Simulation summary

HSE06 on r²SCAN geometries gives an O atom (bonded to 3 Ga and 1 Zn; to 2 Ga and 1 Zn without the defect; 2.48 Å from the defect) at interstitial H (charge -1; as H on metal; nearest metals Ga at 1.7 Å, In at 2.0 Å, In at 2.7 Å, Ga at 3.1 Å and Ga at 3.1 Å) in a-InGaZnO4 obtained at a quenching rate of 270 K ps⁻¹ (remark: such values missed their lab check; a learned potential made the glass; usually not the lowest form at this charge; the sign means little, as η is near 1) an oxygen-17 quadrupolar coupling C_Q of 3.74 MHz.